First-principles data

Ge3Si (space group C2/m, monoclinic) / r2SCAN / hole mass (harmonic mean over directions) 0.113 m_e
CSe2 (carbon diselenide) (space group Pbcn, orthorhombic) / PBEsol+D3(BJ) / hole mass (harmonic mean over directions) 1.023 m_e
SiSn (space group F-43m) / rMS-RPBEl / hole mass (harmonic mean over directions) 0.107 m_e
Pb4GeSe3Te2 (space group R-3m, rhombohedral), on the lattice of Pb4SnSe3Te2 / HSE06 (remark: doubtful) / hole mass (harmonic mean over directions) 0.137 m_e
C8H12S4 (space group P-1, triclinic), at 3 GPa / mBEEF (remark: doubtful) / hole mass (harmonic mean over directions) 2.420 m_e
Cs2Na3Br5 (space group C2/m, monoclinic) / PBEsol (remark: doubtful) / hole mass (harmonic mean over directions) 1.337 m_e
Cd2MgSSe2 (space group P-3m1) / r2SCAN / hole mass (harmonic mean over directions) 0.495 m_e / median energy of the optical transitions 5.159 eV
KSrHgSb (space group P-43m, cubic) / PBEsol / hole mass (harmonic mean over directions) 0.358 m_e / shear modulus (Hill average) 17.43 GPa / Young's modulus (Hill average) 42.17 GPa / elastic constant C11 45.31 GPa / elastic constant C12 13.65 GPa
C14H16Cl2N2O6 (space group P-1, triclinic), +2.4% biaxial strain in the (100) plane / HSE06+D3(BJ) (remark: doubtful) / hole mass (harmonic mean over directions) 3.568 m_e
Li2ZnSiSe2Te2 (space group C2) / PBEsol+U / hole mass (harmonic mean over directions) 0.962 m_e
h-BN (space group P63/mmc), +1% uniaxial strain along [1-100] / r2SCAN+rVV10 (remark: doubtful) / hole mass (harmonic mean over directions) 1.011 m_e
BiSe2 (bismuth diselenide) (space group P-1, triclinic), at 2 GPa / rVV10 (remark: doubtful: the gap is so narrow that the bands may be inverted) / hole mass (harmonic mean over directions) 0.209 m_e
C6H8Te4 (space group P1, triclinic), at 4 GPa / r2SCAN+rVV10 / hole mass (harmonic mean over directions) 0.875 m_e
Mg3Cd3S4Se2 (space group P3m1, trigonal), +3% biaxial strain in the (0001) plane / PBEsol+D3 / hole mass (harmonic mean over directions) 0.501 m_e
C2N2S3 (space group Pnma) / HSE12s (remark: doubtful) / hole mass (harmonic mean over directions) 2.206 m_e
RbInBiH (space group P3m1, trigonal) / TASK / hole mass (harmonic mean over directions) 0.120 m_e